First-principles data

Crystal, Case, Functional, Remark, Result
"SiOCH, modeled as methylated amorphous SiO₂ with 2.8 Si-CH₃ and 1.4 OH per nm²", "reaction O-H* + Ru(cymene)(chd) → O-Ru(cymene)(chd·H)* (Ru(cymene)(chd) = (1,3-cyclohexadiene)(p-cymene)ruthenium) at a full inhibitor layer of acetic acid (bound by AcOH + OH* → C2H3O2* + H2O; 0.7 per nm²), 1.45 nm² supercell", HSE06-D3(BJ)//r2SCAN+rVV10, "not checked against measurements; from a constrained structure, not a true saddle; one patch of a glass that a learned potential made; the slab may have a lower form", "transition-state energy (relative to the separated reactants) 1.22 eV; activation barrier (from the adsorbed state) 2.10 eV; shift of the transition-state energy by the inhibitor (inhibited less uninhibited surface, each at its best site) 1.21 eV"
pristine TiN(100), "reaction MoO2Br2 → MoO2Br* + Br* at a full inhibitor layer of acetylacetone (enol) (bound by Hacac → C5H7O2* + ½ H2; 3.4 per nm²), 1.78 nm² supercell", rev-vdW-DF2//r2SCAN+rVV10, "not checked against measurements; from a constrained structure, not a true saddle; its electronic state is in doubt", "transition-state energy (relative to the separated reactants) 0.23 eV; shift of the transition-state energy by the inhibitor (inhibited less uninhibited surface, each at its best site) 3.71 eV"
Ru(0001) (clean surface), "reaction [C6H17NSi2]H* + Hf(NMe2)4 → [C6H17NSi2]Hf(NMe2)3* + HNMe2 (Hf(NMe2)4 = tetrakis(dimethylamido)hafnium) at a full inhibitor layer of hexamethyldisilazane (bound by SiMe3(NHSiMe3) → Si2C6H18N* + ½ H2; 1.9 per nm²), 1.57 nm² supercell", r2SCAN+rVV10, not checked against measurements; other bonds change too, transition-state energy (relative to the separated reactants) -0.34 eV; activation barrier (from the adsorbed state) 0.37 eV; reaction energy (from the separated reactants to the adsorbed products) -1.23 eV; reaction energy (from the separated reactants to the separated products) -0.46 eV
"hydrogenated silicon nitride glass (SiN:H, H atomic fraction 20%) represented by Si₄₄N₆₂H₂₆", "reaction Si-H + H2O → Si-OH + H2 of one molecule with one Si-H bond, lowest among the bonds of this kind examined", r2SCAN+rVV10, "barely checked against measurements; the glass is a bond-switching model; probably about 0.2 eV too low, to judge by coupled cluster on molecules", transition-state energy (relative to the free gas and the empty glass) 0.61 eV
"amorphous Si₃N₄ film surface with NH₂ and NH site densities of 4.3 and 4.3 nm⁻², respectively", "reaction N-H* + Ru(EtCp)2 → N-Ru(EtCp)* + EtCpH (Ru(EtCp)2 = bis(ethylcyclopentadienyl)ruthenium) at a full inhibitor layer of HCOOH (bound by HCOOH + NH2* → CHO2* + NH3; 4.3 per nm²), less one molecule per cell,, 1.16 nm² supercell", rev-vdW-DF2//r2SCAN+rVV10, not checked against measurements; an unconfirmed saddle; its edge-sharing tetrahedra may be unusually reactive; one patch of a glass that a learned potential made; the slab has a lower form, "transition-state energy (relative to the separated reactants) 2.03 eV; shift of the transition-state energy by the inhibitor (inhibited less uninhibited surface, each at its best site) 0.41 eV"
clean Si(001)-(2×1) with one subsurface Sn atom just below the reaction site, "reaction PH3(g) → PH2* + H* (dissociative adsorption) at the two atoms of one dimer (bare Si and bare Si), 2.36 nm² surface cell", HSE06-D3(BJ)//r2SCAN+rVV10, r2SCAN+rVV10 missed its lab check on barriers, transition-state energy (relative to the separated reactants) -0.58 eV; reverse barrier 1.78 eV
bare Mo(110), "reaction HfCl4 → HfCl3* + Cl* at a full inhibitor layer of (dimethylamino)trimethylsilane (bound by SiMe3(NMe2) → SiC5H14N* + ½ H2; 2.0 per nm²), 1.54 nm² cell", r2SCAN+rVV10, "not checked against measurements; other bonds change too; the inhibitors move aside, over an unknown barrier; the top may be a constrained point on the way into the layer", "transition-state energy (relative to the separated reactants) -0.25 eV; shift of the transition-state energy by the inhibitor (inhibited less uninhibited surface, each at its best site) 2.93 eV"
W(110) (clean surface), "reaction [C2H3O2]* + Mo(C6H6)2 → [C2H3O2]Mo(C6H6)* + C6H6 at a full inhibitor layer of acetic acid (bound by AcOH → C2H3O2* + ½ H2; 7.4 per nm²), less one molecule per cell,, 1.48 nm² supercell", r2SCAN+rVV10, "not checked against measurements; a lower path may exist; a structure isn't fully relaxed; from a constrained structure, not a true saddle; the top may be a constrained point on the way into the layer; the true top may be higher", transition-state energy (relative to the separated reactants) 2.66 eV
amorphous TiO2 with 4.1 OH per nm², "reaction O-H* + MoO2Cl2 → O-MoO2Cl* + HCl at a full inhibitor layer of trimethoxy(propyl)silane (bound by Si(nPr)(OMe)3 + H* → SiC5H13O2* + CH4O; 2.0 per nm²), less one molecule per cell,, 1.46 nm² cell", ωB97M-V//r2SCAN+rVV10, not checked against measurements; one patch of a glass that a learned potential made, "transition-state energy (relative to the separated reactants) -0.14 eV; activation barrier (from the adsorbed state) 1.17 eV; shift of the transition-state energy by the inhibitor (inhibited less uninhibited surface, each at its best site) 0.64 eV; reaction energy (from the separated reactants to the adsorbed products) -0.58 eV; reaction energy (from the separated reactants to the separated products) -0.16 eV"
OSG (SiCOH) with two methyl groups per three Si atoms (modeled as Si₂₇C₁₈O₄₅H₅₄), "reaction Si-O + H2S → Si-SH + H-O of one molecule with one Si-O bond, attack at the Si of one SiO3C1 unit, 1.63 Å bond picked for low saddle-point energy, leaving O shared by 2 Si with a bridging angle of 140°", r2SCAN on r2SCAN+rVV10 geometries, "barely checked against measurements; the glass is a bond-switching model; probably about 0.2 eV too low, to judge by coupled cluster on molecules", transition-state energy (relative to the free gas and the empty glass) 1.66 eV; activation barrier (from the molecule's lowest state beside the bond) 1.80 eV
amorphous HfO₂ surface with an OH density of 6.7 nm⁻², "reaction O-[C3H9Si]* + Hf(NMe2)4 → O-Hf(NMe2)3* + [C3H9Si]NMe2 (Hf(NMe2)4 = tetrakis(dimethylamido)hafnium) at a full inhibitor layer of (dimethylamino)trimethylsilane (bound by SiMe3(NMe2) + H* → SiC3H9* + C2H7N; 2.5 per nm²), 1.19 nm² supercell", r2SCAN+rVV10, not checked against measurements; an unconfirmed saddle; one patch of a glass that a learned potential made; other bonds change too, transition-state energy (relative to the separated reactants) 0.87 eV; activation barrier (from the adsorbed state) 1.80 eV
bare Cu(111), "reaction Ru(EtCp)2 → C14H17Ru* + H* (by C-H scission; Ru(EtCp)2 = bis(ethylcyclopentadienyl)ruthenium) at a full inhibitor layer of benzenethiol (bound by PhSH → C6H5S* + ½ H2; 5.4 per nm²), less one molecule per cell,, 1.48 nm² cell", r2SCAN+rVV10, "not checked against measurements; an unconfirmed saddle; the inhibitors move aside, over an unknown barrier", "transition-state energy (relative to the separated reactants) 2.13 eV; activation barrier (from the adsorbed state) 2.74 eV; shift of the transition-state energy by the inhibitor (inhibited less uninhibited surface, each at its best site) 2.17 eV"
amorphous Al₂O₃ surface with an OH density of 7.2 nm⁻², "reaction O-[C3H9Si]* + MoOF4 → O-MoOF3* + [C3H9Si]F at a full inhibitor layer of (dimethylamino)trimethylsilane (bound by SiMe3(NMe2) + H* → SiC3H9* + C2H7N; 2.7 per nm²), less one molecule per cell,, 1.11 nm² supercell", r2SCAN+rVV10, not checked against measurements; an unconfirmed saddle; one patch of a glass that a learned potential made; the slab has a lower form, transition-state energy (relative to the separated reactants) -0.49 eV; activation barrier (from the adsorbed state) 0.99 eV
low-k organosilicate glass (SiCOH) with a 1:1 CH3:Si ratio (Si₂₂C₂₂O₃₃H₆₆ supercell), "reaction Si-CH3 + H2 → Si-H + CH4 of one molecule with one Si-CH3 bond, one bond chosen for product stability, 1.85 Å long, coordination 3 O + 1 C at the attacked Si and 3 H + 1 Si at the leaving C, angles to the bond at that C 110°, 110°, 113°", rev-vdW-DF2 on r2SCAN+rVV10 geometries, "barely checked against measurements; the glass is a bond-switching model; other bonds change too; probably about 0.2 eV too low, to judge by coupled cluster on molecules", transition-state energy (relative to the free gas and the empty glass) 3.09 eV; activation barrier (from the molecule's lowest state beside the bond) 3.01 eV
"Cu₂O(100) surface bearing 5.6 bridging OH groups per nm², representing the native oxide of copper", "reaction O-H* + HfCl4 → O-HfCl3* + HCl at a full inhibitor layer of butylphosphonic acid (bound by BuPO3H2 + OH* → PC4H10O3* + H2O; 5.6 per nm²), less one molecule per cell,, 1.43 nm² supercell", optB88-vdW//r2SCAN+rVV10, "not checked against measurements; from a constrained structure, not a true saddle; the reference layer relaxed to a lower form; the true top may be higher", "transition-state energy (relative to the separated reactants) 0.91 eV; activation barrier (from the adsorbed state) 1.60 eV; shift of the transition-state energy by the inhibitor (inhibited less uninhibited surface, each at its best site) 1.59 eV"